First-principles data

r²SCAN gives BaRhGa4 (space group Pmma) an elastic constant (C44) of 31.7 GPa, an elastic constant (C55) of 19.8 GPa and an elastic constant (C66) of 51.6 GPa.
r2SCAN+rVV10 gives triclinic C<sub>14</sub>H<sub>12</sub>CdN<sub>8</sub>S<sub>2</sub> (space group No. 2) an elastic constant (C24) of 5.9 GPa, an elastic constant (C25) of 0.9 GPa, an elastic constant (C26) of -3.8 GPa, an elastic constant (C34) of 3.2 GPa, an elastic constant (C35) of 4.8 GPa and an elastic constant (C36) of 1.0 GPa.
r2SCAN+rVV10 predicts that triclinic C<sub>17</sub>H<sub>11</sub>NdO<sub>11</sub> (space group No. 2) has an elastic constant (C44) of 14.4 GPa, an elastic constant (C55) of 27.2 GPa, an elastic constant (C66) of 18.2 GPa, an elastic constant (C14) of -1.3 GPa, an elastic constant (C15) of -5.9 GPa and an elastic constant (C16) of 9.2 GPa.
r²SCAN gives orthorhombic Ba<sub>2</sub>Pd<sub>8</sub>P (space group No. 38) an elastic constant (C44) of 37.4 GPa, an elastic constant (C55) of 47.5 GPa and an elastic constant (C66) of 35.9 GPa.